{"compound": "SnSeO5", "space_group": "C2/c, #15", "method": "r²SCAN", "calculated energy band gap [eV]": 2.47}
{"compound": "Ti2Nb3N5(001)", "space_group": "C2/m, #12", "system": "14.5 Å thick film", "method": "HSE06", "calculated energy band gap [eV]": 0.00}
{"compound": "rock-salt PbPo", "method": "TASK", "calculated energy band gap [eV]": 1.19}
{"compound": "L21 TiCo2Si", "method": "HSE06", "calculated energy band gap [eV]": 0.00}
{"compound": "TaV2Mn3", "space_group": "P4/mmm, #123", "method": "r2SCAN+rVV10", "calculated energy band gap [eV]": 0.00}
{"compound": "MgHgS2", "space_group": "Pmc2_1, #26", "method": "HSEsol", "calculated energy band gap [eV]": 2.09}
{"compound": "PrCo2B2", "space_group": "I4/mmm, #139", "method": "PBEsol", "calculated energy band gap [eV]": 0.00}
{"compound": "BaGa5", "system": "(10-10) slab, film thickness ~8 Å", "method": "HSE06", "calculated energy band gap [eV]": 0.00}